DFT results

Crystal & Space group & System & Theory & Remark & Result \\
\hline
NbAl$_{3}$ & I4/mmm & dissolved Ru, rich limits set by the pure elements or spontaneous vacancies, ignoring other compounds & PBEsol on r²SCAN geometries & the same calculation in r2SCAN missed its lab check; this route is in doubt & equilibrium activation energy Q for diffusion via Al vacancies in the Nb-rich limit, measured from its lowest-energy site 2.89 eV; activation energy for Al-vacancy-mediated diffusion at equilibrium under Al-rich conditions, referenced to the most stable site 5.72 eV \\
CuAl$_{2}$ & I4/mcm & dissolved Nb, rich limits set by the pure elements or spontaneous vacancies, ignoring other compounds & optB86b-vdW on r²SCAN geometries & the same calculation in r2SCAN missed its lab check & equilibrium activation energy Q for diffusion via Al vacancies in the Cu-rich limit, measured from its lowest-energy site 1.83 eV; activation energy for Al-vacancy-mediated diffusion at equilibrium under Al-rich conditions, referenced to the most stable site 2.07 eV \\
OsAl & Pm-3m & dissolved Rh, rich limits set by the pure elements or spontaneous vacancies, ignoring other compounds & optB86b-vdW on r²SCAN geometries & the same calculation in r2SCAN missed its lab check; this route is in doubt & equilibrium activation energy Q for diffusion via Al vacancies in the Os-rich limit, measured from its lowest-energy site 8.18 eV; activation energy for Al-vacancy-mediated diffusion at equilibrium under Al-rich conditions, referenced to the most stable site 10.39 eV \\
NiAl & Pm$\bar{3}$m & dissolved Os, rich limits set by the pure elements or spontaneous vacancies, ignoring other compounds & PBEsol on r²SCAN geometries & the same calculation in r2SCAN missed its lab check; this route is in doubt & equilibrium activation energy Q for diffusion via Al vacancies in the Ni-rich limit, measured from its lowest-energy site 3.22 eV; activation energy for Al-vacancy-mediated diffusion at equilibrium under Al-rich conditions, referenced to the most stable site 6.57 eV \\
Ni$_{2}$Al$_{3}$ & P$\bar{3}$m1 & dissolved W, rich limits set by the pure elements or spontaneous vacancies, ignoring other compounds & optB86b-vdW on r²SCAN geometries & the same calculation in r2SCAN missed its lab check & equilibrium activation energy Q for diffusion via Al vacancies in the Ni-rich limit, measured from its lowest-energy site 2.78 eV; activation energy for Al-vacancy-mediated diffusion at equilibrium under Al-rich conditions, referenced to the most stable site 4.20 eV \\
PtAl2 & Fm-3m & dissolved Ag, rich limits set by the pure elements or spontaneous vacancies, ignoring other compounds & optB86b-vdW on r²SCAN geometries & the same calculation in r2SCAN missed its lab check & equilibrium activation energy Q for diffusion via Al vacancies in the Pt-rich limit, measured from its lowest-energy site 1.87 eV; activation energy for Al-vacancy-mediated diffusion at equilibrium under Al-rich conditions, referenced to the most stable site 4.92 eV \\
RuAl & Pm$\bar{3}$m & dissolved Rh, rich limits set by the pure elements or spontaneous vacancies, ignoring other compounds & RPBE on r²SCAN geometries & the same calculation in r2SCAN missed its lab check; this route is in doubt & equilibrium activation energy Q for diffusion via Al vacancies in the Ru-rich limit, measured from its lowest-energy site 6.76 eV; activation energy for Al-vacancy-mediated diffusion at equilibrium under Al-rich conditions, referenced to the most stable site 10.57 eV \\
TiAl$_{3}$ & I4/mmm & dissolved Sc, rich limits set by the pure elements or spontaneous vacancies, ignoring other compounds & r2SCAN & this method missed its lab check; this route is in doubt & equilibrium activation energy Q for diffusion via Al vacancies in the Ti-rich limit, measured from its lowest-energy site 3.10 eV; activation energy for Al-vacancy-mediated diffusion at equilibrium under Al-rich conditions, referenced to the most stable site 5.60 eV \\
RhAl & Pm$\bar{3}$m & dissolved K, rich limits set by the pure elements or spontaneous vacancies, ignoring other compounds & RPBE on r²SCAN geometries & the same calculation in r2SCAN missed its lab check; this route is in doubt & equilibrium activation energy Q for diffusion via Al vacancies in the Rh-rich limit, measured from its lowest-energy site 1.79 eV; activation energy for Al-vacancy-mediated diffusion at equilibrium under Al-rich conditions, referenced to the most stable site 3.46 eV \\
Ru$_{2}$Al$_{3}$ & I4/mmm & dissolved Mo, rich limits set by the pure elements or spontaneous vacancies, ignoring other compounds & RPBE on r²SCAN geometries & the same calculation in r2SCAN missed its lab check & equilibrium activation energy Q for diffusion via Al vacancies in the Ru-rich limit, measured from its lowest-energy site 2.51 eV; activation energy for Al-vacancy-mediated diffusion at equilibrium under Al-rich conditions, referenced to the most stable site 4.60 eV \\
AuAl$_{2}$ & Fm$\bar{3}$m & dissolved Ta, rich limits set by the pure elements or spontaneous vacancies, ignoring other compounds & RPBE on r²SCAN geometries & the same calculation in r2SCAN missed its lab check & equilibrium activation energy Q for diffusion via Al vacancies in the Au-rich limit, measured from its lowest-energy site 1.89 eV; activation energy for Al-vacancy-mediated diffusion at equilibrium under Al-rich conditions, referenced to the most stable site 2.52 eV \\